Formula & Space group & System & Method & Remark & Result \\
\hline
tetragonal Sn$_2$RuNiNb$_2$ & I$\bar{4}$2d, tetragonal & B replacing Sn (B$_\text{Sn}$), under the most favorable growth conditions for the defect & r²SCAN with HSE06 band edges & further charges may be stable & ΔH$_f$ (E$_F$ = E$_{VBM}$ + E$_g$/2) 3.89 eV \\
rhombohedral NiSr$_4$O$_6$ (11$\bar{2}$0) & R$\bar{3}$c, rhombohedral & terminated by 2 Sr over 2 O, from the bulk band edges & r²SCAN+U & - & valence band maximum below the vacuum level 3.81 eV \\
pyroxene CoSrGe$_2$O$_6$ (0 1 0) & - & terminated by 2 O over Sr & r²SCAN+U & - & γ$_{surf}$ 0.83 J/m^2 \\
monoclinic ZrHg$_3$S$_2$Cl$_6$ (1 1 $\bar{1}$) & P2$_1$/c, monoclinic & terminated by Hg over Cl, from the bulk band edges & r²SCAN+rVV10 & - & EA 4.36 eV \\
rhombohedral MnAg$_2$TeO$_6$ (0001) & R3, rhombohedral & terminated by Ag over 3 O and Te, from the bulk band edges & r²SCAN+U & - & valence band maximum below the vacuum level 5.24 eV \\
wurtzite ZnO & - & Br diffusing interstitially, q=+1 & RPA+ on r²SCAN's orbitals & In r2SCAN a form with the displaced host atom further from the guest, or the host further rearranged, lies up to 0.2 eV below the lowest compact form; this method missed its lab check & migration energy within the (0 0 1) plane 0.60 eV \\
monoclinic V$_3$ScO$_9$ (1 0 0) & C2/c, monoclinic & terminated by half a plane of Sc over O, from the bulk band edges & DFT (r2SCAN) & - & valence band maximum below the vacuum level 8.32 eV \\
tetragonal CdCuAgSiSe$_4$ (1 0 3) & I$\bar{4}$, tetragonal & terminated by Se over Si, from the bulk band edges & hybrid DFT (HSE06) & - & EA 4.47 eV \\
LaNi2Si2 & I4/mmm & (001) surface, ending in Si over 2 Ni and, on the other side, ending in La over Si & DFT (r2SCAN) & - & surface energy averaged over both terminations 1.47 J/m^2; mean direction-averaged surface stress (tensile positive) 0.9 N/m \\
hexagonal Nb$_4$CrS$_8$ & P6$_3$/mmc, hexagonal & single aluminum impurity atom & DFT (r2SCAN) & it replaces Cr; with a chemical potential of -2.48 eV for the replaced atom & ΔH$_{sol}$ (elemental solute reference) -2.54 eV \\
tetragonal BeCd$_4$S$_5$ & I$\bar{4}$, tetragonal & Li replacing Cd (Li$_\text{Cd}$), under the most favorable growth conditions for the defect & r²SCAN with HSE06 band edges & further charges may be stable & ΔH$_f$ (E$_F$ = E$_{VBM}$ + E$_g$/2) 0.24 eV \\
Li2PtSb & F-43m & (110) surface, ending in Li2PtSb over Li2PtSb & DFT (r2SCAN) & - & surface relaxation Δz of the outer Pt atoms (relative to the slab center, outward positive) -0.36 Å; surface relaxation Δz of the outer Sb atoms (relative to the slab center, outward positive) 0.22 Å \\
tetragonal Al$_2$IrRhFe$_2$Ti$_2$ (1 0 0) & P$\bar{4}$m2, tetragonal & terminated by TiFeIrAl over TiFeRhAl, from the bulk band edges & hybrid DFT (HSE06) & - & EA 3.48 eV \\
orthorhombic Sn$_6$NiCa$_2$ (1 0 0) & Amm2, orthorhombic & terminated by NiSn$_4$ over Ca$_2$Sn$_2$ and, on the other side, terminated by Ca$_2$Sn$_2$ over NiSn$_4$ & DFT (r2SCAN) & - & surface energy averaged over both terminations 0.76 J/m^2; mean direction-averaged surface stress (tensile positive) 0.2 N/m \\
YMo0.75Mn0.25B4 & Pbam & random alloy & DFT (r2SCAN) & - & formation energy from the elements -0.65 eV per atom \\
triclinic Pr$_3$Rb$_3$P$_4$S$_{16}$ & P$\bar{1}$, triclinic & Rb on the Pr site (Rb$_\text{Pr}$), Wyck. 2i, x/a = 0.26, y/b = 0.72, z/c = 0.26 & r²SCAN+rVV10 with HSE06 band edges & - & non-4f unpaired-electron count for net charge 0 0.00; non-4f unpaired-electron count for net charge -1 1; non-4f unpaired-electron count for net charge -2 0.00 \\